Calculated properties

gaseous ReI5 by PBE0-D3(BJ) → shortest Re-I distance (centre to ligand) 2.561 Å, longest Re-I distance (centre to ligand) 2.653 Å, intrinsic atomic orbital charge on the central Re 0.67 e, Bader charge on the central Re 1.03 e